DFT results

At the RPBE ΔSCF on r²SCAN+rVV10 geometries level, a surface Cu atom (bonded to 9 Cu, and to 3 O and Ru of the adsorbate; 0.2 Å below the adsorbate-free surface's top heavy atom) beside intact adsorbed RuO4 on clean Cu(111) surface (adsorption density 1.14 nm⁻²) (remark: its lab check passed, but had no case like this) shows a BE(Cu 2p3/2) relative to the Fermi edge with single-line experimental calibration of 932.44 eV and a Cu 2p3/2 binding energy shift relative to the substrate peak of -0.37 eV.